{"compound": "4H-silicon carbide", "system": "gold-on-silicon substitution, 4H polytype, charge -2, spin 1/2, on the hexagonal site of Si, about Cs symmetry, nucleus: Si with 4 C at 1.80 to 1.90 Å, 3.12 Å from the atom with the most spin, mean of 2 alike", "method": "DD-PBE0 on HSE06 geometries", "remark": "the isotropic part lacks core polarization", "isotropic HFCC of ²⁹Si [MHz]": -10.1, "²⁹Si anisotropic hyperfine parameter b (with A∥ = a + 2b) [MHz]": -0.76}
{"compound": "monoclinic (P21/c) ZrO2 with Mg on 6.25% of the cation sites and Mo on 6.25% of the cation sites", "system": "stress-free, one quasi-random Zr28Mg2Mo2O64 cell", "method": "HSE06", "remark": "not checked against measurements", "calculated band-gap energy (counting any defect levels) [eV]": 3.35}